Computed values

At the rev-vdW-DF2 level, Ti on W's site beside an adatom of H in free-standing monolayer 2H-WSe2 (remark: the same atoms are lower as another defect; a lower bound, as the guest's own compounds aren't counted; not checked against measurements) shows a formation energy when neutral (W-rich, with Ti from hcp Ti and H from H2 gas) of -0.17 eV and a formation energy when neutral (Se-rich, with Ti from hcp Ti and H from H2 gas) of -1.65 eV.

According to rev-vdW-DF2, N-for-S substitution in suspended single-layer SnS with puckered (phosphorene-like) structure (remark: not checked against measurements) has a formation energy when neutral (from N2 gas and α-S) of 2.60 eV.

According to r²SCAN+rVV10, Au on S's site in free-standing monolayer 2H-MoS2 (remark: not checked against measurements) has a formation energy when neutral (from fcc Au and α-S) of 3.55 eV.

At the rev-vdW-DF2 level, Se vacancy in freestanding monolayer InSe (remark: not checked against measurements) shows a formation energy when neutral (from solid Se) of 2.01 eV, a formation energy when neutral (In-rich) of 1.12 eV and a formation energy when neutral (Se-rich) of 2.01 eV.

At the r²SCAN+rVV10 level, In on N's site in free-standing monolayer h-BN (remark: a lower bound, as the guest's own compounds aren't counted; not checked against measurements) shows a formation energy when neutral (B-rich, with In from solid In) of 6.13 eV and a formation energy when neutral (N-rich, with In from solid In) of 8.81 eV.

At the hybrid DFT (HSE06) level, substitutional defect Zn_Mo in an unsupported 2H-MoTe₂ sheet one monolayer thick (remark: a lower bound, as the guest's own compounds aren't counted; not checked against measurements) shows a formation energy when neutral (Mo-rich, with Zn from hcp Zn) of 3.34 eV and a formation energy when neutral (Te-rich, with Zn from hcp Zn) of 2.34 eV.

According to rev-vdW-DF2, an adatom of Se on free-standing monolayer 2H-WS2 (remark: not checked against measurements) has a formation energy when neutral (from solid Se) of 1.34 eV.

At the hybrid DFT (HSE06) level, 1T-SnS₂ (monolayer, free-standing), defect: Cl adatom (remark: not checked against measurements) shows a formation energy when neutral (from Cl2 gas) of 0.82 eV.

At the rev-vdW-DF2 level, an adatom of Ni on free-standing monolayer 2H-MoSe2 (remark: not checked against measurements) shows a formation energy when neutral (from fcc Ni) of 1.86 eV.

At the hybrid DFT (HSE06) level, Ti interstitial inside the layer of free-standing monolayer 1T-PtSe₂ (remark: a hybrid suits the metal reservoir poorly; not checked against measurements) shows a formation energy when neutral (from hcp Ti) of -0.89 eV.

According to r²SCAN+rVV10, substitutional Sb on the Ga site in freestanding GaSe monolayer (remark: a lower bound, as the guest's own compounds aren't counted; not checked against measurements) has a formation energy when neutral (Ga-rich, with Sb from solid Sb) of 2.56 eV and a formation energy when neutral (Se-rich, with Sb from solid Sb) of 1.30 eV.

According to r²SCAN+rVV10, 1T-HfSe₂ (monolayer, free-standing), defect: Cl adatom (remark: depends on the cell's size; not checked against measurements) has a formation energy when neutral (from Cl2 gas) of 0.02 eV.

At the hybrid DFT (HSE06) level, C on P's site in free-standing monolayer phosphorene (remark: not checked against measurements) shows a formation energy when neutral (from graphite and black P) of 2.03 eV and a formation energy when neutral (with P from the monolayer itself and the rest from the elements) of 2.04 eV.